Task: estimate the GGA-PBE result for anti-K2NiF4-type Ca4OSb2 (+1.6% (001) biaxial strain).
Answer: hole effective mass mh* harmonically averaged over directions 0.304 m_0

Task: estimate the GGA-PBEsol result for O2Si (space group Fddd) (+1% (001) biaxial strain).
Answer: hole effective mass mh* harmonically averaged over directions 2.312 m_0, elastic strain energy 0.987 meV per atom and direction-averaged in-plane stress σip (positive for tension) 1.310 GPa

Task: estimate the GGA-PBEsol result for ordered Al1.5Ga0.5O3 (space group Cm) (-3% (010) biaxial strain) (remark: doubtful).
Answer: hole effective mass mh* harmonically averaged over directions 3.924 m_0

Q: What does rev-vdW-DF2 give for Bi2GeSb2Te7 (space group P3m1) (-0.8% (0001) biaxial strain) (remark: doubtful: the gap is so narrow that the bands may be inverted)?
A: The hole effective mass mh* harmonically averaged over directions is 0.061 m_0.